LAK on r2SCAN geometries run on non-crystalline InGaZnO4 formed by cooling at 270 kelvin per picosecond, O atom (bonded to 2 In and 2 Zn; to 3 In and 1 Zn without the defect; 2.26 Å from the defect) at an O vacancy holding one H (charge +1; as H on metal; the missing O was bonded to 1 In and 3 Zn; nearest metals Zn at 1.9 Å, Zn at 2.3 Å, In at 2.6 Å, Zn at 2.9 Å and Ga at 3.2 Å) (remark: such values missed their lab check; a learned potential made the glass; includes a lasting rearrangement of the glass) finished: ¹⁷O QCC (C_Q) = 2.56 MHz